Calculated properties

DFT (PBEsol) predicts that the band of the rock of CH3 bonded to Si (the highest in wavenumber of 3 such; 3 modes per cell) at the reacting site before the step O-SiMe3* + [AlMe2(OiPr)]2 → O-Al2Me3(OiPr)2* + SiMe4 (earlier: SiMe3(NMe2) binds at O-H and loses NMe2 as HNMe2) on SiO$_2$(101) (α-cristobalite, 4.9 single silanols/nm²) (lateral cell size 1.6 nm²) (remark: such values missed their lab check in r2SCAN+rVV10) has an intensity-weighted average harmonic wavenumber of 830 1/cm.
r2SCAN meta-GGA gives a N atom occupying an O lattice site ($\mathrm{N_{O}}$) in anatase TiO$_2$ (I4$_1$/amd) (net spin moment: 1 μB for charge +2, 0 μB for charge +1, metastable defect configuration for charge +1) (remark: one charge is never the lowest (negative U); it has rearranged away from the named sites; a lower electronic state was found; such energies were too low in their lab check) a vertical photoionisation energy for electron release from charge state +1 of 1.68 eV.